{"compound": "the reaction SiFI2* → SiI2* + F* on Si-terminated CoSi2(111)", "method": "RPBE//rev-vdW-DF2", "activation energy (E_a) relative to the adsorbed reactant state [eV]": 0.48}
{"compound": "polar dissociation of an isolated CHF2CHF molecule to CHF2CF⁺ and H⁻ by electron impact", "system": "parent molecule: 1,2,2-trifluoroethyl radical", "method": "ωB97M-V//ωB97X-D3(BJ)", "remark": "not checked against measurements", "thermochemical threshold E_th(0 K) [eV]": 13.24}